Ga2VO4 in Imma by r²SCAN -> nearest neighbours (Ga–O) 1.86 Å, nearest neighbours (V–O) 2.09 Å
monoclinic barium diselenite in No. 14 by r²SCAN -> nearest neighbours (Se–O) 1.67 Å, nearest neighbours (Ba–O) 2.74 Å
monoclinic nickel germanide Ni5Ge3 in No. 15 by r²SCAN -> nearest neighbours (Ni–Ge) 2.33 Å
triclinic TaI2Cl3 in No. 2 by r2SCAN+rVV10 -> nearest neighbours (Ta–Cl) 2.28 Å, nearest neighbours (Ta–I) 2.64 Å
monoclinic NiRhBO5 in No. 9 by r²SCAN -> nearest neighbours (B–O) 1.44 Å, nearest neighbours (Ni–O) 1.82 Å, nearest neighbours (Rh–O) 1.87 Å
monoclinic Be2Ge2AsP3 in No. 5 by r²SCAN -> nearest neighbours (Be–P) 2.17 Å, nearest neighbours (Be–As) 2.25 Å, nearest neighbours (Ge–P) 2.33 Å
cubic strontium hafnium oxide Sr6HfO8 in No. 225 by r²SCAN -> nearest neighbours (Hf–O) 2.13 Å, nearest neighbours (Sr–O) 2.53 Å
monoclinic barium rhodium oxide Ba6RhO2 in No. 12 by r2SCAN+rVV10 -> nearest neighbours (Ba–O) 2.45 Å, nearest neighbours (Ba–Rh) 2.99 Å
RbBF4 in Pnma by r²SCAN -> nearest neighbours (B–F) 1.39 Å, nearest neighbours (Rb–F) 2.89 Å
rhombohedral calcium lead bromide CaPb3Br8 in No. 166 by r2SCAN+rVV10 -> nearest neighbours (Ca–Br) 2.91 Å, nearest neighbours (Pb–Br) 3.03 Å
orthorhombic tin dioxide in No. 60 by r²SCAN -> nearest neighbours (Sn–O) 2.03 Å
delta-gallium selenide in No. 186 by r2SCAN+rVV10 -> nearest neighbours (Ga–Ga) 2.43 Å, nearest neighbours (Ga–Se) 2.46 Å
hexagonal Ba3Ir(CN)3 in No. 176 by r²SCAN -> nearest neighbours (C–N) 1.23 Å, nearest neighbours (Ir–C) 1.89 Å, nearest neighbours (Ba–N) 2.75 Å
cubic intermetallic WAl12 in No. 204 by r²SCAN -> nearest neighbours (W–Al) 2.71 Å
β-nickel pyrophosphate by r2SCAN+U -> nearest neighbours (P–O) 1.52 Å, nearest neighbours (Ni–O) 2.03 Å
Y4Zr3O12 in P1 by r²SCAN -> nearest neighbours (Zr–O) 2.06 Å, nearest neighbours (Y–O) 2.20 Å
NiAs-type BaO in P63/mmc by r²SCAN -> nearest neighbours (Ba–O) 2.74 Å
trigonal ordered CaBr1.5Cl0.5 in No. 164 by r2SCAN+rVV10 -> nearest neighbours (Ca–Cl) 2.76 Å, nearest neighbours (Ca–Br) 2.88 Å
orthorhombic manganese cobalt aluminum boride Mn2CoAl2B2 in No. 65 by r²SCAN -> nearest neighbours (B–B) 1.77 Å, nearest neighbours (Mn–B) 2.16 Å, nearest neighbours (Al–B) 2.33 Å, nearest neighbours (Co–Al) 2.47 Å
orthorhombic intermetallic BaSr2Ir in No. 63 by r2SCAN+rVV10 -> nearest neighbours (Ba–Ir) 3.02 Å, nearest neighbours (Sr–Ir) 3.13 Å
orthorhombic Bi2GeS4 in No. 62 by r2SCAN+rVV10 -> nearest neighbours (Ge–S) 2.38 Å, nearest neighbours (Bi–S) 2.66 Å
monoclinic silver zinc indium sulfide Ag2ZnIn2S5 in No. 8 by r²SCAN -> nearest neighbours (Zn–S) 2.28 Å, nearest neighbours (In–S) 2.45 Å, nearest neighbours (Ag–S) 2.52 Å
monoclinic calcium scandium ruthenium oxide Ca2ScRuO6 in No. 14 by r²SCAN -> nearest neighbours (Ru–O) 1.95 Å, nearest neighbours (Sc–O) 2.08 Å, nearest neighbours (Ca–O) 2.33 Å
T′-lanthanum cuprate in No. 139 by r²SCAN -> nearest neighbours (Cu–O) 2.00 Å, nearest neighbours (La–O) 2.37 Å